Computed values

| formula | space group | case | method | remark | result |
|---|---|---|---|---|---|
| Si(110) with every atop Si site capped by one H atom | - | ordered monolayer of the alkene C14H28 (Si-H* + R-CH=CH2 → Si-CH2CH2R*, R = dodecyl), Γ = 4.79 molecules nm⁻², 2/cell | optB88-vdW on rev-vdW-DF2 geometries | this kind of calculation missed its lab check; such changes were mostly too negative | change in work function on coating (the step in the vacuum level, with no band bending) -0.72 eV |
| gas-phase ligand exchange between AlF₃ and In(CH₃)₃ to form Al(CH₃)F₂ and In(CH₃)₂F | - | - | ωB97X-D3(BJ) | - | reaction entropy at 298 K and 1 bar 6.4 J/(mol K); zero-point contribution to the reaction enthalpy 1.3 kJ/mol |
| amorphous In-Ga-Zn oxide (In:Ga:Zn = 3:2:1) | - | In atom (bonded to 4 O; to 5 O without the defect; 1.98 Å from the defect) at an O vacancy (charge 0; the missing O was bonded to 3 In; nearest metals In at 1.7 Å, In at 2.0 Å, In at 2.3 Å, Ga at 3.0 Å and Ga at 3.5 Å) | LAK on r2SCAN geometries | such values missed their lab check, which had only other elements; a learned potential made the glass; the sign means little, as η is near 1 | quadrupole coupling C_Q of ¹¹⁵In -114 MHz |
| antipolar o-Hf₀.₅Zr₀.₅O₂ (201) film (Pbca, freestanding, 8 cation layers thick) | - | orientation given in the axes of a 10.0 × 5.2 × 5.1 Å cell, Hf planes alternating with Zr planes, 3 H₂O per surface, in-plane cell area 75 Å² | one-shot HSE06 on r2SCAN+rVV10 orbitals and geometries | not checked against measurements; sensitive to the arrangement of H; the k-mesh can miss a band edge | ionisation energy (face with the higher vacuum level) 7.90 eV; ionisation energy (face with the lower vacuum level) 7.55 eV; electron affinity (face with the higher vacuum level) 2.20 eV; electron affinity (face with the lower vacuum level) 1.85 eV; calculated band gap (counting any surface states) 5.70 eV |
| Ti–O bond cleavage by H₃PO₄ in the titanium silicate cluster model TiF₃-OSi(OH)₃ in aqueous solution | - | 3 additional explicit H₂O, etchant at 1 mol L⁻¹, path starting with binding of the new group at the metal center | ωB97M-V/SMD//B3LYP-D4 | this method missed its lab check; includes the metal's uptake of water; the metal may hold too few waters; forms with a further bridge, which can be much lower, were left out | electronic energy of the product complex relative to the separated reactants -125.2 kJ/mol |
| gaseous Ga(acac)2 | - | name: bis(acetylacetonato)gallium | binary-encounter-Bethe (BEB) theory on G0W0 levels//ωB97X-D3(BJ) | not checked against measurements | electron energy at the peak of the ionization cross section 80 eV |
| a-Ga-Zn-O (cation ratio Ga:Zn = 2:1) | - | O atom (bonded to 2 Ga and 1 Zn; 2.61 Å from the defect) at an O vacancy holding one H (charge -1; as H on metal; the missing O was bonded to 3 Ga; nearest metals Ga at 1.6 Å, Ga at 1.7 Å, Ga at 2.2 Å, Zn at 3.3 Å and Ga at 3.5 Å) | r2SCAN | not checked against measurements; a learned potential made the glass; metals trap two of the electrons; without the cell's charged background, about 0.2 eV higher per unit of positive charge; with the core hole its sign may differ | initial-state O 1s binding-energy shift (relative to its element's mean in the defect-free film) -0.41 eV; initial-state O 1s binding-energy shift (relative to the same atom without the defect) -0.23 eV |
| H GB diffusion in bcc W (along the Σ3(111)[1-10] STGB) | - | - | RPBE | the same calculation in r2SCAN missed its lab check | segregation energy from its most stable site in bulk W (negative if bound) -1.11 eV |
| cubic Y2O3 | Ia-3 | Al on Y's site, on the Y site with 6 O neighbours at a mean 2.28 Å, net spin 2 μB at charge +2 and 1 μB at charge +1 | r2SCAN | one charge would lose its carrier to a band; such energies were too low in their lab check | vertical emission energy if radiative (electron capture at charge +2) 3.98 eV |
| Pt on Ta's site in amorphous Ru50Ta50 | - | mean over sites | r2SCAN | not checked against measurements; a learned potential made the glass; only 2 sites gave a value; sites were chosen for an easy hop of the host's atom | binding energy to a neighbouring Ta vacancy (positive if they attract) 0.04 eV; barrier to hop into a neighbouring Ta vacancy 1.25 eV |
| wurtzite AlN | P6₃mc | pair made of magnesium on the aluminum site and carbon on the nitrogen site, charge -1, spin 1/2, about C3v symmetry, nucleus: Al with 3 N at 1.89 to 1.92 Å and 1 C at 1.91 Å, 1.91 Å from the atom with the most spin, mean of 3 alike | r2SCAN on HSE06 geometries | - | quadrupole coupling eQVzz/h of ²⁷Al -7.15 MHz; net spin on the atom (in its Voronoi cell) 0.006 electrons |
| a-In-Ga-O (cation ratio In:Ga = 1:5) | - | Ga atom (bonded to 5 O; 3.29 Å from the defect) at an O vacancy holding two H (charge 0; as two H on metals; the missing O was bonded to 3 Ga; nearest metals Ga at 1.9 Å, Ga at 1.9 Å, Ga at 2.1 Å, Ga at 3.1 Å and Ga at 3.6 Å) | HSE06 on r2SCAN geometries | such values missed their lab check; a learned potential made the glass | quadrupole coupling C_Q of ⁷¹Ga 12.3 MHz |
| gaseous Se(OH)(OMe) | - | name: hydroxo(methoxo)selenium | G0W0@ωB97X-D3(BJ)//ωB97X-D3(BJ) | not checked against measurements | binding energy of occupied level 9 (counted from the highest, with levels of like energy grouped) 21.4 eV; binding energy of occupied level 10 (counted from the highest, with levels of like energy grouped) 23.3 eV; binding energy of occupied level 11 (counted from the highest, with levels of like energy grouped) 31.2 eV; binding energy of occupied level 12 (counted from the highest, with levels of like energy grouped) 32.1 eV |
| alpha-quartz SiO2 | P3221 | Hf on Si's site next to Sn on Si's site, charge +1, spin 1/2, about C1 symmetry, nucleus: Sn with 4 O at 1.90 to 2.01 Å, part of the defect, 2.01 Å from the atom with the most spin | HSE06 | the isotropic part lacks core polarization | isotropic ¹¹⁹Sn hyperfine coupling a 400 MHz; axial ¹¹⁹Sn hyperfine coupling b (A∥ = a + 2b) 13.3 MHz |
| a-In-Zn-O (cation ratio In:Zn = 5:1) | - | O atom (neighbours Zn at 1.88 Å (which has 4 O), In at 2.02 Å (5 O), In at 2.08 Å (6 O); 3.49 Å from the defect) at an O vacancy (charge +2; the missing O was bonded to 4 In; nearest metals In at 2.3 Å, In at 2.7 Å, In at 2.7 Å, In at 2.9 Å and In at 3.5 Å), 1 eV broadening, energies calibrated against the measured ZnO peak | LAK with a full core hole on r2SCAN geometries | not checked against measurements; a learned potential made the glass; includes a lasting rearrangement of the glass | peak cross-section of the O K-edge absorption (1st of 5 peaks) 0.88 Mb; peak cross-section of the O K-edge absorption (2nd of 5 peaks) 0.60 Mb; peak cross-section of the O K-edge absorption (3rd of 5 peaks) 0.66 Mb; peak cross-section of the O K-edge absorption (4th of 5 peaks) 0.66 Mb; peak cross-section of the O K-edge absorption (5th of 5 peaks) 0.39 Mb |
| Zn-for-Ta substitution in amorphous Ta₅₀C₂₅N₂₅ | - | avg. over sites | r2SCAN | a learned potential made the glass | Bader charge of Zn 0.54 e; Bader volume of Zn 11.8 Å³; magnetic moment of Zn 0 μB; distance from Zn to its nearest atom 2.06 Å |
| antipolar Pbca phase of Hf₀.₅Zr₀.₅O₂ with Sc and Mo substituted on 12.5% and 6.25% of the cation sites, respectively | - | zero stress, one Hf₁₃Zr₁₃Sc₄Mo₂O₆₄ special quasirandom structure (SQS) | PBEsol | not checked against measurements | shortest edge of the pseudocubic cell 4.992 Å; middle edge of the pseudocubic cell 5.045 Å; longest edge of the pseudocubic cell 5.217 Å |
| bare rutile SnO2(110) | - | ligand transfer O* + MoF6 → O-MoF5* + F*, which hands F to a top Sn atom (originally bonded to 5 O), 1.29 nm² cell | rev-vdW-DF2//r2SCAN+rVV10 | not checked against measurements; a higher saddle may lie on the way; sensitive to the slab's thickness; the saddle may be that of another motion | activation barrier (from the adsorbed state) -0.01 eV; transition-state energy (relative to the separated reactants) -1.14 eV; reverse barrier 0.47 eV; overall barrier (largest rise from any state to a later one) 0.00 eV |
| vacancy-compensated La-doped Pca2₁ HfO₂, La on 6.25% of cation sites and vacancies on 1.56% of O sites | - | in-plane lattice fixed to the polar phase's (111) plane at -3% biaxial strain, most stable orientation of this phase, one Hf₃₀La₂O₆₃ special quasirandom structure | r2SCAN+rVV10 | - | effective coordination number of La 6.9; mean bond length of La 2.386 Å; effective coordination number of Hf 6.6; mean bond length of Hf 2.107 Å; effective coordination number of O 3.3; mean bond length of O 2.112 Å |
| additional S atom in a-WSi₂ | - | average over structural models, each at its lowest-energy site | r2SCAN | a most stable site has a host atom moved to another place, and a lower one may have been missed; a learned potential made the glass | distance from S to the nearest host atom 2.28 Å; coordination number of S 4.3 |
| chlorine-passivated Si₀.₅Ge₀.₅(100)-2×1 surface with a single Cl bonded to every dimer atom | - | etch step (*Si)GeCl3 → *SiCl + GeCl2(g) (GeCl2 leaving; once the site has reacted with 2 Cl2), at the Ge that starts bonded to Cl at 2.18, Cl at 2.18, Cl at 2.20, Cl at 2.77 and Si at 2.53 Å, whose 2.18 Å bond breaks, whose 2.53 Å bond breaks, 1.22 nm² cell | r2SCAN+rVV10 | includes the strain of a crowded layer; one random arrangement of the alloy | change in the cell's outward dipole (at the transition state, from the surface before the step) 0.12 e Å; Hirshfeld charge of the reacting Si atom (at the transition state) 0.05 e; Hirshfeld charge of the reacting Ge atom (at the transition state) 0.26 e; Hirshfeld charge of the reacting Cl atom (at the transition state) -0.12 e |
| HfO2 | Pca21 | Si on Hf's site next to a vacancy of O, charge -3, spin 1/2, on the O site with 3 Hf at a mean 2.10 Å, about C1 symmetry, nucleus: Hf with 6 O at 2.03 to 2.23 Å, 3.14 Å from the atom with the most spin | DD-PBE0 on HSE06 geometries | the electron may be partly the host's own | net spin on the atom (in its Voronoi cell) 0.233 electrons |
| interstitial N impurity in the subsurface of Ir(211) (stepped) | - | most favorable subsurface site in the top 2.15 Å for the most weakly adsorbed atom at a coverage of 5.5 N atoms per nm² (4 per supercell), the rest left on the surface | rev-vdW-DF2 | - | height of N above the clean surface's top atoms -0.91 Å; distance from N to the nearest Ir 1.93 Å; distance from N to the nearest other N of the layer 2.87 Å; Bader charge of N -0.78 e |
| amorphous In-Ga-Zn-O (In:Ga:Zn = 2:3:1) | - | O atom (neighbours In at 2.08 Å (which has 5 O), Ga at 2.11 Å (5 O), In at 2.14 Å (5 O), Zn at 2.14 Å (4 O); 2.79 Å from the defect) at an O vacancy (charge +2; the missing O was bonded to 1 In, 1 Ga and 1 Zn; nearest metals Zn at 2.3 Å, In at 2.4 Å, Ga at 2.6 Å, In at 3.0 Å and In at 3.2 Å) | r2SCAN | such values missed their lab check; a learned potential made the glass; includes a lasting rearrangement of the glass | quadrupole coupling C_Q of ¹⁷O 2.13 MHz; field-gradient asymmetry η 0.78 |
| cubic Sc₂O₃ | - | indium interstitial migration, path: the lowest for long-range travel, charge +1 | r2SCAN | a rival form or path lies close; not checked against measurements | migration barrier at a hydrostatic volume change of -1.5% 1.615 eV; migration barrier at a hydrostatic volume change of +1.5% 1.298 eV; migration barrier at -2% biaxial strain in the (001) plane in the most favourable orientation 1.715 eV; migration barrier at +2% biaxial strain in the (001) plane in the most favourable orientation 1.201 eV; migration barrier at -1% strain under uniaxial stress along [110] in the most favourable orientation 1.474 eV; migration barrier at +1% strain under uniaxial stress along [110] in the most favourable orientation 1.368 eV |
| TiSi₂ | Cmcm | tantalum diffusing by the vacancy mechanism, Ti-site substitution plus Ti vacancy, a < c < b cell convention | r2SCAN | - | Bader charge of Ta (at the transition state) 0.98 e; magnetic moment of Ta (at the transition state) 0 μB; relaxation volume (at the transition state) 12.6 Å³; shortest Ta-Si distance (at the transition state) 2.59 Å; shortest Ta-Ti distance (at the transition state) 3.36 Å |
| baddeleyite (ZrO₂) | - | iridium on the zirconium site, charge 0, spin 1/2, about C1 symmetry, nucleus: Zr with 7 O at 2.06 to 2.32 Å, 3.36 Å from the atom with the most spin | DD-PBE0 on HSE06 geometries | hardly checked against measurements for such a metal; the isotropic part is numerically unsure by about 3 MHz; the isotropic part lacks core polarization | isotropic ⁹¹Zr hyperfine coupling a -11.1 MHz |
| the reaction Ti(N(CH3)2)2Cl2* → Ti(N(CH3)2)Cl2* + N(CH3)2* on Al-terminated Al3Ti(110) precovered with 2.9 N(CH3)2 per nm² | - | 1.4 nm² cell | harmonic transition-state theory on RPBE//rev-vdW-DF2 | the layer rearranges into a higher form than its reference, and a lower one may exist; may be too fast, as any rise to the separated fragments isn't counted; the reactant is unbound in this method, so this means little | log10 of the forward rate constant in s⁻¹ (200 °C) -0.6; log10 of the forward rate constant in s⁻¹ (300 °C) 1.6; log10 of the forward rate constant in s⁻¹ (400 °C) 3.1 |
| near-interfacial V_O defect with one Cl atom added, a-HfO₂ on a-SiO₂ | - | depth in a-HfO₂ = 0.3 Å, relative to interface 1 | HSE06 | one site in one model; a lower structure may be missing; not checked against measurements | passivation reaction energy (negative if exothermic) exchanging atoms with Cl2 molecules (Fermi level at mid-gap of amorphous HfO2) -1.69 eV; passivation reaction energy (negative if exothermic) from HCl, releasing 1/2 H2 (Fermi level at mid-gap of amorphous HfO2) -0.71 eV |
| Bi4 cluster on Ag(111) | - | unreacted with the surface | r2SCAN+rVV10 | this method missed its lab check | energy of the heaped or upright form less the flat-lying form 1.55 eV |
| the reaction MoOCl4* → MoCl4* + O* on Mo(110) precovered with 14.3 Al per nm² | - | 1.12 nm² cell | optB88-vdW//rev-vdW-DF2 | the same calculation in rev-vdW-DF2 missed its lab check on clean surfaces' barriers; the saddle has no imaginary mode on a rigid slab | energy of the transition state relative to the gas-phase reactant -3.90 eV; energy of the transition state less that on the clean surface, both relative to the gas 1.97 eV |
| amorphous In-Ga-Zn oxide (In:Ga:Zn = 3:1:1) | - | O atom (bonded to 2 In and 2 Zn; 2.36 Å from the defect) at an O vacancy holding one H (charge -1; as H on metal; the missing O was bonded to 2 In and 2 Zn; nearest metals Zn at 1.7 Å, In at 1.9 Å, Zn at 2.2 Å, In at 2.4 Å and Zn at 3.3 Å) | r2SCAN | not checked against measurements; a learned potential made the glass; it may ionize in a larger cell; metals trap two of the electrons, and in HSE06 such forms are almost never as stable as charge +1; without the cell's charged background, about 0.2 eV higher per unit of positive charge; with the core hole its sign may differ | initial-state O 1s binding-energy shift (relative to its element's mean in the defect-free film) 0.08 eV; initial-state O 1s binding-energy shift (relative to the same atom without the defect) -0.17 eV |